Calculated properties

With r2SCAN+rVV10, we obtain for the (010) surface of GdTaO4 (P2/c) an ionization energy of 7.7 eV.
With r2SCAN+rVV10, we obtain for tetragonal FeCa2O3I (P4/nmm, #129) a volume of 17 Å³/atom.